Calculated properties

Ga3SSeTe, 2D sheet, +0.75% biaxial strain in its plane; PBE0@PBE; calculated bandgap energy: 3.07 eV